DFT results

DFT (PBE) run on MgZnO2 (space group I41/amd) finished: calculated bandgap = 1.77 eV; vs expt.: Mg0.5Zn0.5O (alloy): band gap 4.5 eV (film, metastable solid solution)
r2SCAN meta-GGA run on CaO₂ (calcium peroxide) (space group C2/c) finished: density ρ = 3.15 g cm⁻³, decomposition energy (negative if stable) = -2 meV/atom, cohesive energy per atom = 4.75 eV per atom; vs expt.: CaO2 (I4/mmm): density 3.23 g/cm³